alpha-GaN, complex of an arsenic substitutional on nitrogen and an arsenic substitutional on nitrogen, charge 0, atom: Ga with 2 N at 1.91 Å and 2 As at 2.25 to 2.26 Å, 2.3 Å from the defect
functional: PBEsol ΔSCF on r2SCAN geometries
remark: such values missed their lab check, which had only other elements
ΔEB(Ga 2p) relative to the perfect crystal: -0.29 eV

HfO2(-111) (monoclinic, hydroxylated, 2.3 terminal OH nm⁻² + 2.3 bridging OH nm⁻²), C atom (bonded to 3 H and C; 1.9 Å above the adsorbate-free surface's top heavy atom) of intact adsorbed ZnEt2, surface coverage 0.76 nm⁻²
functional: PBEsol ΔSCF on r2SCAN+rVV10 geometries
remark: not checked against measurements
core-level C 1s binding-energy shift (relative to C bonded to 3 H and C in gaseous ZnEt2): -1.22 eV

wurtzite-structure (B4) CoO(0001) with 5.7 bridging OH per nm², standing in for the native oxide of cobalt, reaction MoF6 → MoF5* + F*, 1.40 nm² of surface per supercell
functional: r2SCAN+rVV10
remark: other bonds change too; the saddle may be that of another motion
Bader charge of the reacting Co atom at the transition state: 1.32 e
Bader charge of the reacting O atom at the transition state: -0.95 e
Bader charge of the reacting Mo atom at the transition state: 3.04 e
Bader charge of the reacting F atom at the transition state: -0.76 e

In(NMe2)3 adsorbed on bare bixbyite In2O3(111), molecularly adsorbed at 0.56 per nm²
functional: r2SCAN+rVV10
remark: not checked against measurements; counts from the monomer, though the vapour can be largely dimers
adsorption energy E_ads (negative = exothermic): -4.04 eV

CH3N(CH2)CH2 adspecies on the Al termination of RuAl(100)
functional: optB88-vdW//rev-vdW-DF2
remark: the same calculation in rev-vdW-DF2 missed its lab check
formation energy taking CH4(g), NH3(g) and H2(g) as reference states: 1.94 eV

amorphous InGaZnO4 (cooled at 270 K/ps), Zn atom (bonded to 4 O; 3.80 Å from the defect) at interstitial H (charge -1; as a hydroxyl; nearest metals In at 2.6 Å, In at 2.7 Å, Ga at 2.8 Å, In at 2.8 Å and In at 3.0 Å)
functional: HSE06 on r2SCAN geometries
remark: such values missed their lab check; a learned potential made the glass; metals trap two of the electrons, and in HSE06 such forms are almost never as stable as charge +1; includes a lasting rearrangement of the glass
⁶⁷Zn quadrupolar coupling constant C_Q: 22.4 MHz

a-SiO2 (4.1 OH/nm²), HfI4 adsorbed on a full inhibitor layer of (dimethylamino)trimethylsilane (bound by SiMe3(NMe2) + H* → SiC3H9* + C2H7N; 2.8 per nm²), supercell area 1.45 nm², p_gas = 10 Pa
functional: transition-state theory on ωB97M-V//r2SCAN+rVV10
remark: not checked against measurements; one patch of a glass that a learned potential made; the slab has a lower form; with estimated vibrations
log10 of the equilibrium fractional coverage by the intact molecule at 250 °C, ignoring reactions: -9.6

pristine rhodium (111) substrate, Al atom (bonded to 3 C, and to 3 Rh of the surface) of intact adsorbed AlMe3, surface coverage 1.01 nm⁻²
functional: RPBE ΔSCF on r2SCAN+rVV10 geometries
remark: its lab check passed, but had no case like this; its calibration, in a metal, may not carry over
Al 2p3/2 BE (vs. EF, one-point calibration to experiment): 72.78 eV

the reaction HCOOH* → COOH* + H* on Mo(110) precovered with 6.2 O per nm², 1.12 nm² cell
functional: r2SCAN+rVV10//rev-vdW-DF2
remark: the same calculation in rev-vdW-DF2 missed its lab check on clean surfaces' barriers; the barrier may be too high, as the path starts above the reactants' lowest state; the layer rearranges into a higher form than its reference, and a lower one may exist
reverse Ea relative to isolated adsorbed products: 0.95 eV
ΔEa,app (covered − clean), with gas-phase reference states: 0.48 eV

Cl-covered Si(001)-2×1, reaction SiH3(g) + Cl* → SiH3Cl(g) (abstraction by a radical) at a surface Si atom, slab model with a 2.36 nm² lateral cell
functional: r2SCAN+rVV10
remark: not checked against measurements
pre-reaction adsorption energy, negative when bound: -0.13 eV
overall reaction energy, from separated reactants to separated products: -0.49 eV
pre-desorption reaction energy, from separated reactants to adsorbed products: -0.74 eV
E_des of the gaseous product: 0.25 eV

amorphous oxide with a metal composition of In:Ga:Zn = 5:1:6, In atom (bonded to 5 O; 3.80 Å from the defect) at an O vacancy holding one H (charge -1; as H on metal; the missing O was bonded to 2 In and 2 Zn; nearest metals Zn at 1.9 Å, In at 2.1 Å, In at 2.1 Å, Zn at 2.5 Å and In at 3.2 Å)
functional: HSE06 on r2SCAN geometries
remark: such values missed their lab check, which had only other elements; a learned potential made the glass; it may ionize in a larger cell; metals trap two of the electrons, and in HSE06 such forms are almost never as stable as charge +1
¹¹⁵In nuclear quadrupole coupling constant (C_Q): -320 MHz

gas-phase reaction TiF(OH)3 → Ti(OH)3 + F
functional: PBE0-D3(BJ)
bond dissociation enthalpy at 298 K: 550.7 kJ mol⁻¹
entropy change of the reaction at 298 K and 1 bar: 141 J/(mol K)